Calculated properties

formula & symmetry & system & method & remark & result \\
\hline
hydrogenated amorphous silicon carbonitride (SiCN:H) with 39% H (modelled as Si36N22C28H54) & - & reaction Si-CH3 + NH3 → Si-NH2 + CH4 of one molecule with one Si-CH3 bond, at one 1.87 Å bond picked for a low transition state, with the attacked Si bonded to 2 N and 2 C, and the leaving C to 3 H and 1 Si at angles of 109°, 110° and 114° to the bond & transition-state theory on r2SCAN+rVV10 & not checked against measurements; the glass is a bond-switching model; no tunnelling or back reaction & common logarithm of the preexponential factor A in s⁻¹ (T = 900 °C, zero-point contribution included) 12.2 \\
AlN & - & Hf_Al, charge +1, no free-carrier scattering, 1e20 defects/cm³, averaged over directions & r2SCAN + T-matrix and Boltzmann transport & this method missed its lab check on dopants that give free carriers; the defect's scattering is probably a little low & κ_L (300 K, boundary MFP 20 nm) 28.9 W/m-K; κ_L (300 K, boundary MFP 100 nm) 57.8 W/m-K; κ_L (300 K, boundary MFP 1000 nm) 82.8 W/m-K \\
the gas-phase reaction SiHMe3 → SiMe2 + CH4 & - & - & ωB97M(2)//PBE0-D3(BJ) & - & heat of reaction at 298 K (ΔH, negative if exothermic) 221.2 kJ/mol \\
the reaction Al(Me-amd)* → Al* + Me-amd* on Al/Ir-terminated IrAl(110) & - & Me-amd: N,N'-dimethylacetamidinate & optB88-vdW//rev-vdW-DF2 & the same calculation in rev-vdW-DF2 missed its lab check; the saddle has no imaginary mode on a rigid slab; DFT didn't follow the whole path & activation energy from the adsorbed reactant 1.32 eV \\
HfO2 layer on the (001) surface of silicon & - & Si atom (bonded to 1 O at 1.61 Å and 3 Si at 2.35 to 2.40 Å; 0.5 Å into the Si from the interface) in a stack & HSE06 ΔSCF & atoms' shifts narrowly missed their lab check; one small model of the interface; the frozen core made Si's shifts 12% too large in test molecules & Si 2p CLS vs. mean BE inside the Si 0.70 eV \\
clean Si(001)-2×1 & - & reaction SiH3CH3(g) → SiH2CH3* + H* (dissociative adsorption; SiH2CH3 goes to the C atom and H to the Si atom) at the two atoms of one dimer (bare Si and bare C), 2.36 nm² cell & RPBE//r2SCAN+rVV10 & not checked against measurements & adsorption energy before reaction, E(adsorbed) − E(separated) 0.05 eV; energy of reaction, from isolated reactants to product -1.50 eV \\
reaction MoCp(CO)2(NO)* → Mo(cyclo[CCHCHCHCH])(CO)2(NO)* + H* on Mo(110) precovered with 11.4 H per nm² & - & 1.75 nm² cell & harmonic transition-state theory on optB88-vdW//rev-vdW-DF2 & the same calculation in rev-vdW-DF2 missed its lab check on clean surfaces' barriers; an adsorbed state may be short-lived; the barrier may be too high, as the path starts above the reactants' lowest state; may be too fast, as any rise to the separated fragments isn't counted & log10 of the forward rate constant in s⁻¹ at 200 °C -4.6; log10 of the forward rate constant in s⁻¹ at 300 °C -1.5; log10 of the forward rate constant in s⁻¹ at 400 °C 0.8 \\
β-Si3N4 & P63/m & P on Si's site next to a vacancy of Si, charge -3, Cs symmetry, local vibrational mode: the highest of 3 found about its light atoms, mainly a stretch of N-P & RPBE at r2SCAN's lattice & further local modes may be missing & harmonic vibrational wavenumber 1426 cm⁻¹ \\